When the gas-phase reaction Ti(OH)$_{3}$F + H$_{2}$O → Ti(OH)$_{4}$ + HF is calculated with r2SCAN-D4//ωB97X-D3(BJ) (remark: the same calculation in ωB97M-V missed its lab check on transition metals' reaction enthalpies), the ΔH$_{rxn}$ at 298 K is 55.6 kJ mol⁻¹.

We ran PBE0-D3(BJ)//ωB97X-D3(BJ) on the gas-phase abstraction TiF4 + GeH3 → TiF3 + GeH3F (remark: the same calculation in ωB97M-V missed its lab check on transition metals' reaction enthalpies) and found that its ΔH$_{rxn}$ at 298 K is 23.1 kJ mol⁻¹.

We ran r2SCAN-D4//ωB97X-D3(BJ) on the gas-phase reaction Mo(CO)5 + SiH3NHSiH3 → MoH(N(SiH3)2)(CO)5 (second reactant: a molecular model of an imide bridge; surface modeled: silicon nitride) (remark: not checked against measurements; the path may end in a higher isomer of the product) and found that its ΔH$_{rxn}$ at 298 K is 28.5 kJ mol⁻¹.

We ran r2SCAN-D4//ωB97X-D3(BJ) on the gas-phase reaction In(CH$_{3}$)I$_{2}$ + HI → InI$_{3}$ + CH$_{4}$ and found that its ΔH$_{rxn}$ at 298 K is -144.3 kJ mol⁻¹.

When the gas-phase protolysis Pt(MeCp)(CH3)3 + HBr → Pt(MeCp)(CH3)2Br + CH4 is calculated with PBE0-D3(BJ)//ωB97X-D3(BJ) (remark: the same calculation in ωB97M-V missed its lab check on transition metals' reaction enthalpies), the ΔH$_{rxn}$ at 298 K is -102.3 kJ mol⁻¹.

When the ligand-exchange pathway from TaF$_{5}$ + SiCl(CH$_{3}$)$_{3}$ to TaClF$_{4}$ + SiF(CH$_{3}$)$_{3}$ in the gas phase is calculated with ωB97M-V//ωB97X-D3(BJ) (remark: not checked against measurements), the ΔH$_{rxn}$ at 298 K is -7.4 kJ mol⁻¹, the reaction Gibbs free energy (T = 100 °C, p = 1 bar) is -10.7 kJ mol⁻¹, the reaction Gibbs free energy (T = 200 °C, p = 1 bar) is -11.4 kJ mol⁻¹, the reaction Gibbs free energy (T = 300 °C, p = 1 bar) is -12.1 kJ mol⁻¹ and the reaction Gibbs free energy (T = 400 °C, p = 1 bar) is -12.8 kJ mol⁻¹.

When the gas-phase oxidative addition Rh(EtCp) + CH3CH2I → Rh(C2H5)(EtCp)I is calculated with PW6B95-D3(BJ)//ωB97X-D3(BJ) (remark: the same calculation in ωB97M-V missed its lab check on transition metals' reaction enthalpies), the ΔH$_{rxn}$ at 298 K is -264.9 kJ mol⁻¹.

When the gas-phase ligand exchange Co(Me-amd)2 + Zn(C2H5)2 → Co(Me-amd)(C2H5) + Zn(Me-amd)(C2H5) (Me-amd: N,N'-dimethylacetamidinate) is calculated with PW6B95-D3(BJ)//ωB97X-D3(BJ) (remark: not checked against measurements; a ground state's spin is unsure), the ΔH$_{rxn}$ at 298 K is 60.1 kJ mol⁻¹.